Computed values

compound & space group & case & theory & result \\
\hline
monoclinic MgV$_2$F$_6$ & P2$_1$ & - & r²SCAN+U & volume per atom 11.9 Å³ per atom \\
orthorhombic LiBaSb & Pnma & start: r²SCAN & G₀W₀@r²SCAN & G0W0-corrected r2SCAN minimum direct band gap 1.38 eV; minimum direct gap minus fundamental gap from G0W0 on top of r2SCAN 0.00 eV \\